Calculated properties

We ran PBEsol+DMFT at 600 K on NiAl3O4(OH)4 (space group P-1, triclinic) and found that its magnetic-ion share of the DOS at whichever edge of that gap has the smaller share is 46 %.
We ran PBEsol+DMFT at 600 K on Mg30CoAlO32 (space group P4/mmm, tetragonal) and found that its magnetic-ion share of the DOS at whichever edge of that gap has the smaller share is 0.00 %.
When DyCrTeO6 (space group P-31c, trigonal) is calculated with PBEsol+DMFT at 600 K (remark: 4f levels left out), the magnetic-ion share of the DOS at whichever edge of that gap has the smaller share is 38 %.
We ran PBEsol+DMFT at 600 K on NiRuCl6 (space group R-3, rhombohedral) (double counting: following, kelvin: 600) and found that its magnetic-ion share of the DOS at whichever edge of that gap has the smaller share is 0.00 %.
We ran r2SCAN+DMFT at 600 K on Li2AgO2 (space group Immm, orthorhombic) (double counting: following, bands: r2scan, kelvin: 600) and found that its magnetic-ion share of the DOS at whichever edge of that gap has the smaller share is 35 %.
We ran PBEsol+DMFT at 600 K on MgNiO(BO3) (space group Pnma) and found that its magnetic-ion share of the DOS at whichever edge of that gap has the smaller share is 0.00 %.
We ran PBEsol+DMFT at 600 K on CrTiMoO6 (space group P42nm, tetragonal) (double counting: following, kelvin: 600) and found that its magnetic-ion share of the DOS at whichever edge of that gap has the smaller share is 68 %.